Calculated properties

Task: estimate the r2SCAN+rVV10 result for the band of the torsion of OH bonded to Zr (one mode per cell) at the reacting site after the step Zr-O-H* + HfCl4 → Zr-O-HfCl3* + HCl (earlier: ZrCl4 binds at O-H and loses Cl as HCl, then H2O replaces the grafted group's Cl with OH, releasing HCl (three times)) on (101)-oriented alpha-cristobalite SiO2 with 4.9 Q3 Si-OH surface sites per nm² (A_cell = 1.6 nm²) (remark: such values missed their lab check in r2SCAN+rVV10; the product may have lower forms; less sure, as it couples to atoms that were held).
Answer: harmonic normal-mode frequency 368 1/cm and harmonic frequency with H replaced by D 294 1/cm

Q: What does GGA-PBEsol give for the band of the Si-H stretch of SiH bonded to three C (5 modes per cell) at the reacting site before the step Si-H* + Hf(NMe2)4 → Si-Hf(NMe2)3* + HNMe2 on 4H-SiC(0001):H (1 H per top Si) (A_cell = 1.0 nm²)?
A: The intensity-weighted band center in the harmonic approximation is 2117 1/cm.